First-principles data

compound, system, theory, remark, result
"freestanding ZrO2 membrane with (011) faces and 8 cation layers, derived from the polar oIII polymorph (Pca2_1)", "polar axis: c, biaxial strain: -3%, adsorbates: none, face labels: by as-cut polarization", r²SCAN+rVV10, "not checked against measurements; the film left that phase as it relaxed, and what it became depends on the search", cation sublattice layer spacing L1–L2 (L1 at the positive face of the polarization P) 1.241 Å; cation sublattice layer spacing L2–L3 (L1 at the positive face of the polarization P) 2.483 Å; cation sublattice layer spacing L3–L4 (L1 at the positive face of the polarization P) 1.397 Å; cation sublattice layer spacing L4–L5 (L1 at the positive face of the polarization P) 2.370 Å; cation sublattice layer spacing L5–L6 (L1 at the positive face of the polarization P) 1.395 Å; cation sublattice layer spacing L6–L7 (L1 at the positive face of the polarization P) 2.482 Å
unsupported (-111) nanosheet comprising 3 cationic layers of m-HfO2 (P21/c), "lateral cell dimensions optimized, as-cut areas used, no adsorbates", r²SCAN+rVV10, not checked against measurements, "cation interlayer distance d_1,2, counted from the surface and averaged over the two sides of the slab 3.183 Å"
freestanding (110)-oriented tetragonal Hf0.5Zr0.5O2 (P42/nmc) thin film with a thickness of 6 cation layers, "Miller indices referred to a 3.6 × 3.6 × 5.2 Å cell, alternating Hf and Zr planes, 1 O each replaced by 2 Cl per surface per 26 Å² cell", r²SCAN+rVV10, "not checked against measurements; the film left that phase as it relaxed, and what it became depends on the search", "cation interlayer distance d_1,2, counted from the surface and averaged over the two sides of the slab 2.344 Å; cation interlayer distance d_2,3, counted from the surface and averaged over the two sides of the slab 2.712 Å; cation interlayer distance d_3,4, counted from the surface and averaged over the two sides of the slab 2.354 Å"